Calculated properties

Compound & Symmetry & Theory & Result \\
\hline
K$_{15}$Sc$_7$Ir$_8$O$_{30}$ & C2/m, #12 & the study of doping limits (r2SCAN, against HSE06's band edges) & E$_F$ − E$_V$ at the p-type doping limit -1.39 eV; n-type doping limit (E$_{CBM}$ − E$_F$) 3.05 eV \\
OsSeS & P2$_1$3, #198 & the study of doping limits (r2SCAN+rVV10, against HSE06's band edges) & E$_F$ − E$_V$ at the p-type doping limit -0.36 eV; n-type doping limit (E$_{CBM}$ − E$_F$) -1.59 eV \\
TeSe3 & P3121 & the study of doping limits (r2SCAN+rVV10, against HSE06's band edges) & E$_F$ − E$_V$ at the p-type doping limit -0.34 eV \\
Cu$_4$K$_3$RbSe$_4$ & P$\bar{3}$m1 & the study of doping limits (r2SCAN, against HSE06's band edges) & E$_F$ − E$_V$ at the p-type doping limit -1.28 eV; n-type doping limit (E$_{CBM}$ − E$_F$) 0.83 eV \\
Li$_2$BeNb$_2$O$_5$ & R3m, #160 & the study of doping limits (r2SCAN, against HSE06's band edges) & E$_F$ − E$_V$ at the p-type doping limit -0.84 eV; n-type doping limit (E$_{CBM}$ − E$_F$) 1.25 eV \\
Li$_3$Ba$_4$CuP$_4$ & P6$_3$/mmc, #194 & the study of doping limits (r2SCAN+rVV10, against HSE06's band edges) & E$_F$ − E$_V$ at the p-type doping limit -0.41 eV; n-type doping limit (E$_{CBM}$ − E$_F$) 0.30 eV \\
LiGaSiTeS$_3$ & P1, #1 & the study of doping limits (r2SCAN, against HSE06's band edges) & E$_F$ − E$_V$ at the p-type doping limit 1.20 eV; n-type doping limit (E$_{CBM}$ − E$_F$) 1.48 eV; minimum of the electron and hole doping limits 1.20 eV \\
W$_3$MoAs$_8$Te$_8$ & R3m, #160 & the study of doping limits (r2SCAN+rVV10, against HSE06's band edges) & E$_F$ − E$_V$ at the p-type doping limit -0.65 eV; n-type doping limit (E$_{CBM}$ − E$_F$) 0.36 eV \\